Calculated properties

With HSE06, we obtain for GaAlNaKTe4 [I222, orthorhombic] (remark: doubtful: it includes the strain energy of another functional's geometry) a ΔE_mix vs. I422 KNaAl2Te4 and I422 KNaGa2Te4 of 0.711 meV atom⁻¹.